First-principles data

We ran r²SCAN ΔSCF on InGaZnO4 in the amorphous phase (quenched, defect-free, sample ID 1) (remark: such values missed their lab check; a learned potential made the glass) and found that its change in the mean binding-energy difference O 1s less In 3d (relative to crystalline In2O3) is 0.11 eV, its change in the mean binding-energy difference O 1s less Ga 2p (relative to crystalline β-Ga2O3) is -0.29 eV and its change in the mean binding-energy difference O 1s less Zn 2p (relative to crystalline ZnO) is -0.28 eV.